SiBr3CH3 adsorbed on the (131) surface of C54-phase TiSi2 with mixed Si/Ti termination (lattice parameters a < b < c) by rev-vdW-DF2 -> closest Br(ads)–Ti(surf) contact 2.75 Å, C–H bond length in the adsorbate 1.10 Å, C–Si bond length in the adsorbate 1.85 Å, r_max(Si–Br), adsorbate-internal bonds 2.30 Å